crystal & symmetry & system & functional & remark & result \\
\hline
OsAl & Pm-3m & cobalt substituting for osmium & RPBE on r2SCAN geometries & not checked against measurements & dissolution energy of Co with elemental bulk Co and Os as reference states -0.24 eV \\
the gas-phase protolysis Cu(acac)2 + CH3CH(CH3)OH → Cu(CH3CH(CH3)O)(acac) + Hacac & - & Hacac: acetylacetone (enol), acac: acetylacetonate & collision-limit rate theory on r2SCAN-D4//ωB97X-D3(BJ) & the same calculation in ωB97M-V missed its lab check on rates; no saddle was found, and the real rate may be far lower & log10 k_∞ at 100 °C (upper limit, k_∞ in cm³ molecule⁻¹ s⁻¹) -21.0; log10 k_∞ at 200 °C (upper limit, k_∞ in cm³ molecule⁻¹ s⁻¹) -18.3; log10 k_∞ at 300 °C (upper limit, k_∞ in cm³ molecule⁻¹ s⁻¹) -16.6; log10 k_∞ at 400 °C (upper limit, k_∞ in cm³ molecule⁻¹ s⁻¹) -15.4 \\
W & Im-3m & silicon as a solute on the (110) face, unreconstructed vicinal (5 4 -1) surface, steps along [1-11], terrace width 11.6 Å, one Si per 8.2 Å of step length, Si substituting for a step-edge W atom & GGA-PBEsol & converged only to about 0.04 eV & work function minus that of the bare surface -0.02 eV \\
amorphous In-Ga-Zn oxide (In:Ga:Zn = 1:2:1) & - & O atom (neighbours Ga at 1.83 Å (which has 4 O), In at 2.10 Å (5 O), In at 2.16 Å (5 O)), defect-free, quenched sample 7, 1 eV broadening, energy scale calibrated to ZnO's measured peak & LAK with a full core hole on r2SCAN geometries & such values missed their lab check; a learned potential made the glass & onset energy of the oxygen K-edge NEXAFS spectrum at the 0.25 Mb level 531.92 eV; spectral centroid E_c of the oxygen K-edge absorption in the range 528 to 548 eV 538.51 eV; O K-edge XAS peak position (1st of 3 peaks) 533.5 eV; energy position of oxygen K-edge XANES peak 2 of 3 536.2 eV; energy of the 3rd of 3 peaks in the O K-edge XAS spectrum 545.7 eV \\
Si3H8* + Br* ⟶ SiH3SiH2SiH2* + HBr* over the Si-terminated tetragonal-phase WSi2(112) slab precovered with 6.4 Br atoms per nm² & - & A = 1.24 nm² & harmonic transition-state theory on optB88-vdW//rev-vdW-DF2 & the same calculation in rev-vdW-DF2 missed its lab check on clean surfaces' barriers; the surface itself rearranges; the layer rearranges into a higher form than its reference, and a lower one may exist; the layer has a lower arrangement that the search missed; the barrier may be too high, as the path starts above the reactants' lowest state & log₁₀(k_1/s⁻¹), forward step, per site with θ = 1 for each adsorbed reactant, T = 200 °C -12.9; log₁₀(k_1/s⁻¹), forward step, per site with θ = 1 for each adsorbed reactant, T = 300 °C -8.7; log₁₀(k_1/s⁻¹), forward step, per site with θ = 1 for each adsorbed reactant, T = 400 °C -5.7 \\
zinc-blende GaP & - & chlorine substituting for phosphorus, charge 0, atom: Ga with 3 P at 2.37 to 2.65 Å, 1 Ga at 2.71 Å and 1 Cl at 2.90 Å, 2.9 Å from the defect & HSE06 ΔSCF on r2SCAN geometries & such values missed their lab check, which had only other elements; one k-point can split like atoms by about 0.3 eV & Ga 2p core-level shift (CLS) referenced to the ideal bulk crystal -0.31 eV \\
β-Si3N4 & - & pair made of hafnium substituting for silicon and magnesium substituting for silicon, net magnetization 1 μB (q = -1), 0 μB (q = -2) & r2SCAN meta-GGA & such values missed their lab check & effective harmonic phonon energy of the q = -1 potential energy curve in the -1/-2 configuration coordinate diagram 43 meV; energy released on relaxing charge state -2 from the equilibrium geometry of charge state -1 to its own 0.75 eV; HR factor, q = -2, starting at the q = -1 geometry 13; effective harmonic phonon energy of the q = -2 potential energy curve in the -1/-2 configuration coordinate diagram 50 meV; emission bandwidth at 0 K for electron capture by a center of charge -1 0.55 eV \\
gas-phase reaction Sn(CH3)2I2 + HI → Sn(CH3)I3 + CH4 & - & - & PW6B95-D3(BJ)//ωB97X-D3(BJ) & - & heat of reaction ΔH at 298 K -122.6 kJ mol⁻¹ \\
reaction 5 MoCl5(g) + 37/4 SiH2Cl2(g) → Mo5Si3(s) + 25/4 SiCl4(g) + 37/2 HCl(g) & - & - & ωB97M-V with measured sublimation enthalpies and rev-vdW-DF2's formation energy of the solid & this method missed its lab check & enthalpy of reaction at 298 K -14.39 eV \\
Au_2 adsorbed on pristine rutile TiO2(110) & - & lowest-lying isomer found, unreacted with the support & HSE06+D3(BJ)//r2SCAN+rVV10 & the same calculation in r2SCAN+rVV10 missed its lab check; depends on the slab's thickness & per-atom dissociation energy of the supported cluster into isolated adatoms 1.27 eV; detachment energy of one atom to an isolated adatom 2.55 eV; cohesive energy per atom of the adsorbed cluster, including its bonding to the surface, vs. free atoms (positive = bound) 2.08 eV \\
Si3N4/Al0.25Ga0.75N (polar faces) & - & N atom (bonded to 2 Si at 1.74 to 1.75 Å with an angle of 145°; 0.0 Å from the defect's centre; 3.4 Å into the amorphous Si3N4 from the interface at the N face (000-1) of Al0.25Ga0.75N) at an N dangling bond (backed by two Si) (charge 0; spin moment 1 μB; 3.4 Å into the amorphous Si3N4 from the interface at the N face (000-1) of Al0.25Ga0.75N) in a stack & HSE06 hybrid DFT & one small model of the interface & N IAO charge (ground state) -0.82 e \\
α-cristobalite SiO2(101) at a hydroxyl coverage of 4.9 nm⁻² (one OH per silanol Si) & - & reaction Zn-O-H* + ZrCl4 → Zn-O-ZrCl3* + HCl (next cycle's ligand exchange; following O-H* + ZnMe2 → O-ZnMe* + CH4 and then O-ZnMe* + H2O → O-Zn(OH)* + CH4; the grafted Zn is bonded to one O and one OH of the surface), simulation cell of area 1.63 nm² & HSE06-D3(BJ)//r2SCAN+rVV10 & r2SCAN+rVV10 missed its lab check on barriers & energy barrier relative to the adsorbed reactants 1.19 eV; TS energy relative to isolated reactants -0.72 eV; reverse barrier height measured from the adsorbed product state 0.28 eV; effective activation barrier E_eff (maximum height of any state above any preceding state, desorption included) 1.35 eV \\
hafnon (HfSiO4) & - & pair made of lanthanum substituting for hafnium and a hydrogen interstitial, charge 0, atom: O with 1 Si at 1.60 Å, 1 Hf at 2.15 Å and 1 La at 2.29 Å, 2.3 Å from the defect & r2SCAN ΔSCF & such values missed their lab check & O 1s core-level shift (CLS) referenced to the ideal bulk crystal -0.44 eV; O 1s initial-state CLS vs. defect-free bulk -0.51 eV; final-state relaxation contribution to the O 1s BE shift from the perfect-lattice value 0.07 eV \\
added Si atom in a-Ir45Ta55 & - & largest-void insertion with ionic relaxation, mean of the per-site values & r2SCAN meta-GGA & a learned potential made the glass & Si Bader charge at the local minimum 0.13 e; atomic volume of Si at its relaxed site from Bader analysis 12.4 Å^3; magnetic moment on Si at its relaxed site 0 μB; first-neighbour distance of the Si atom at its local energy minimum 2.37 angstrom \\
Si–Cl bond cleavage by F⁻ in Si(SiH3)3–Cl (a cluster model of halogen-etched silicon) in aqueous solution & - & extra explicit waters: 6, etchant: 1 M, mechanism: associative & r2SCAN-D4/SMD//B3LYP-D4 & this method missed its lab check; the change with temperature is unreliable; rough, as its top isn't a saddle & log10 k (Eyring, per bond, k in s⁻¹, 80 °C, 1 M etchant) 7.7 \\
zinc-blende InSb & - & gold substituting for indium & r2SCAN+rVV10 with HSE06 band edges & a charge may not be stable; this method missed its lab check & lowest stable charge state -2 e \\